Simulation summary

L12 TaCo3 (space group Pm-3m, cubic), +2.4% biaxial strain in the (111) plane by DFT (r2SCAN) => lowest optical phonon at the zone centre (negative if imaginary) 160.9 cm⁻¹